First-principles data

Q: What does r2SCAN+U give for Ca₂LaFe₂GaO₈ [No. 6]?
A: The 5d orbital population per La atom (occupied states) is 1.1, the La 5d-band center vs. VBM (occupied states) is -2.95 eV, the 4f orbital population per La atom (occupied states) is 0.2, the La 4f-band center vs. VBM (occupied states) is -2.12 eV, the 3d orbital population per Fe atom (occupied states) is 5.7 and the Fe 3d-band center vs. VBM (occupied states) is -5.69 eV.

Task: estimate the DFT-r2SCAN result for ScNiPdSn [No. 216].
Answer: 5s orbital population per Sn atom (occupied states) 1.4, tin 5s band centre (filled states only, Fermi level at zero) -8.44 eV, 5p orbital population per Sn atom (occupied states) 3.2 and tin 5p band centre (filled states only, Fermi level at zero) -3.60 eV